Calculated properties

triclinic Fe$_{7}$O$_{20}$P$_{4}$ in P$\bar{1}$ | r2SCAN+U | effective density of valence states at 300 K: 6.8e+20 per cm³ | distance to the next valence band of its spin: 0.76 eV | distance to the valence top of the other spin: 0.56 eV